[r2SCAN meta-GGA] Nb₂W₄C₃Si₃ [P3m1]: density of states N(E) averaged over approximately EF ± 0.4 eV = 0.424 states/eV per atom
[rSCAN] Sn₂GaPtSr [Fmm2]: density of states N(E) averaged over approximately EF ± 0.4 eV = 0.326 states/eV per atom